At the GGA-PBEsol level, HgCd₃SeS₃ (space group P1, no. 1) shows a mh* (harmonic average over directions) of 0.129 m0 and an energy relative to the ordered Amm2 structure of 1.924 meV/atom.
According to GLLB-SC, O3-CoNaO₂ (space group R3̄m, no. 166) (uniaxial strain ∥ [11̄00]: -0.5%) (remark: doubtful) has a mh* (harmonic average over directions) of 3.889 m0.
At the GGA-PBEsol level, β-Li3TaO4 (space group C2/c) (at 5 GPa) (remark: doubtful) shows a mh* (harmonic average over directions) of 1.755 m0.
At the r²SCAN level, Pb₃ZrHf₂O₉ (lead zirconium hafnium oxide) (space group Cm, no. 8) (lattice parameters set to Pb₃ZrTi₂O₉ values) shows a mh* (harmonic average over directions) of 0.535 m0.
At the GGA-PBEsol level, AlInCu₂S₂Se₂ (space group P1, no. 1) (under 6 GPa pressure) shows a mh* (harmonic average over directions) of 0.409 m0.
According to GGA-PBEsol, CaTe₂O₅ (space group C2/c, no. 15) has a mh* (harmonic average over directions) of 2.182 m0.
At the mTASK level, NbTaSr₂N₂O₄ (space group P4cc, no. 103) (under 7.5 GPa pressure) (remark: doubtful) shows a mh* (harmonic average over directions) of 0.453 m0.
At the rMS-RPBEl level, CdI2-type SiS2 (space group P-3m1) (+4.5% shear strain between [0001] and [11-20]) (remark: doubtful) shows a mh* (harmonic average over directions) of 0.539 m0.